We ran r2SCAN on r2SCAN+rVV10 geometries on a surface Cu atom (bonded to 9 Cu, and to C and Co of the adsorbate; 0.1 Å above the adsorbate-free surface's top heavy atom; one of 6 alike) beside reacted Co2(CO)8 (split into 2 × C4CoO4 (on Cu)) on clean Cu(111) surface (coverage 1.14 per nm²) (remark: other products may be lower) and found that its ground-state Bader charge of Cu is 0.07 e, its Bader charge on core-ionised Cu, counting the hole's positive charge is 0.56 e and its peak-to-peak variation of the initial-state copper 2p3/2 shift among like atoms is 0.12 eV.